DFT results

r²SCAN run on orthorhombic TlOF (thallium(III) oxyfluoride) (space group No. 44) finished: mass per unit volume = 9.77 g/cm3, energy above the convex hull of competing phases = 26 meV per atom, atomisation energy per atom = 3.30 eV per atom [expt.: TlOF (cubic, I213): density 9.9 g/cm³]
r²SCAN+D4 run on monoclinic Mo2Te3S (space group No. 8) finished: mass per unit volume = 6.83 g/cm3, energy above the convex hull of competing phases = 112 meV per atom, electronic density of states at the Fermi level N(E_F) = 0.18 per eV per atom
GGA-PBE run on Zr6TiMo9Si2 (space group P-3m1) finished: mass per unit volume = 7.83 g/cm3, atomisation energy per atom = 6.29 eV per atom, electronic density of states at the Fermi level N(E_F) = 0.78 per eV per atom
GGA-PBE run on 2H-barium cobaltate finished: mass per unit volume = 6.05 g/cm3, energy above the convex hull of competing phases = -87 meV per atom, atomisation energy per atom = 5.08 eV per atom, electronic density of states at the Fermi level N(E_F) = 0.52 per eV per atom [expt.: density 6.1 g/cm³ (BaNiO3 type)]
r²SCAN run on orthorhombic Hf2ZnSb2 (space group No. 71) finished: mass per unit volume = 10.29 g/cm3, atomisation energy per atom = 4.21 eV per atom, electronic density of states at the Fermi level N(E_F) = 0.287 per eV per atom
GGA-PBE run on rhombohedral Pa3UN6 (space group No. 146) finished: mass per unit volume = 10.95 g/cm3, energy above the convex hull of competing phases = 181 meV per atom, atomisation energy per atom = 7.33 eV per atom, electronic density of states at the Fermi level N(E_F) = 0.60 per eV per atom
r²SCAN run on hexagonal TaV2B6 (space group No. 191) finished: mass per unit volume = 7.81 g/cm3, atomisation energy per atom = 6.79 eV per atom, electronic density of states at the Fermi level N(E_F) = 0.36 per eV per atom
r²SCAN run on hexagonal Ar4CsKSe (space group No. 187) finished: mass per unit volume = 2.67 g/cm3, energy above the convex hull of competing phases = 168 meV per atom, atomisation energy per atom = 0.99 eV per atom
r²SCAN run on monoclinic ThPO3F3 (space group No. 7) finished: mass per unit volume = 4.97 g/cm3, energy above the convex hull of competing phases = 59 meV per atom, atomisation energy per atom = 5.99 eV per atom
r²SCAN run on orthorhombic Sr2CuO2F2 (space group No. 64) finished: mass per unit volume = 5.17 g/cm3, atomisation energy per atom = 5.01 eV per atom
r²SCAN run on trigonal Fe2Sn3S6 (space group No. 157) finished: mass per unit volume = 4.15 g/cm3, energy above the convex hull of competing phases = 87 meV per atom, atomisation energy per atom = 3.77 eV per atom
r²SCAN+rVV10 run on trigonal TlAgCdSe2 (space group No. 156) finished: mass per unit volume = 7.29 g/cm3, atomisation energy per atom = 2.89 eV per atom
r²SCAN run on cubic MgO2 (magnesium dioxide) (space group No. 205) finished: mass per unit volume = 3.31 g/cm3, energy above the convex hull of competing phases = 121 meV per atom, atomisation energy per atom = 4.33 eV per atom [expt.: density 3.3 g/cm³, cohesive energy 303.6 kcal/mol (single crystal, atomization enthalpy at 298.15 K)]
r²SCAN run on rhombohedral Rb7Pd6PtF21 (space group No. 148) finished: mass per unit volume = 5.43 g/cm3, energy above the convex hull of competing phases = 46 meV per atom, atomisation energy per atom = 3.64 eV per atom
GGA-PBE run on trigonal NiGa2S4 (nickel thiogallate) (space group No. 164) finished: mass per unit volume = 3.60 g/cm3, energy above the convex hull of competing phases = 29 meV per atom, atomisation energy per atom = 3.74 eV per atom
GGA-PBE run on B8 magnesium telluride finished: mass per unit volume = 4.73 g/cm3, energy above the convex hull of competing phases = 48 meV per atom, atomisation energy per atom = 2.79 eV per atom [expt.: MgTe (phase not stated): cohesive energy 132 kcal/mol (four-coordinate structure); MgTe (wurtzite, P63mc): density 3.85 g/cm³]